Simulation summary

MgCu₅ [P6/mmm, hexagonal], neutral Mg vacancy, calculated in a cell of 36 atoms by r²SCAN → average outward displacement of the defect's nearest neighbors -0.095 Å, maximum host-atom displacement 0.095 Å
CaSb₃ [C2/m, monoclinic], neutral Sb vacancy (5-fold site), calculated in a cell of 32 atoms by GGA-PBEsol → near-Fermi-level density of states (DOS, window half-width ≈ 0.4 eV) 0.332 states/eV per atom
Hf2Ga2Al [Fdd2], (100) surface, 7.0 Å film by BLYP → near-Fermi-level density of states (DOS, window half-width ≈ 0.2 eV) 0.703 states/eV per atom
Pd₃CuZn [Cmcm, orthorhombic] by PBEsol+DMFT → calculated E_gap 0.00 eV
Mg₂AgInSe₄ [Cm, monoclinic] by PET-OMAD-S (machine-learned potential) (remark: without LO-TO splitting) → maximum zone-center phonon frequency (no LO-TO splitting) 303 1/cm
MoSSe, nanosheet by HISS (remark: doubtful) → EA 4.63 eV
ScNbGe [P4/nmm, tetragonal] by PBEsol+DMFT → max. long-lived d moment (PM state) 0.120 Bohr magnetons, largest instantaneous d-shell magnetic moment 1.723 Bohr magnetons, quasiparticle mass renormalisation 1.040
InGaAl₃P₅ [Imm2, orthorhombic], (100) slab, thickness t = 7.8 Å by DFT-LDA → EA 4.41 eV